Calculated properties

ScAgTe2 (R3m) was studied in r2SCAN+D3(BJ), where its E − E(P-3m1) equals 15.39 meV atom⁻¹.

Pb2HgO2I2 (C2/m) was studied in DFT (LDA), where its bulk elastic modulus equals 39 GPa.

Within HSE06+D3(BJ), Sb2Se2Te (R-3m) (uniaxial [0001] strain of -3%, laterally clamped) is found to have a theoretical Eg (direct) of 0.395 eV.

Sr3Ti2ZrO9 (P-3m1) (-1.2% biaxial strain in the (0001) plane) was studied in HSE03, where its theoretical Eg (direct) equals 3.701 eV.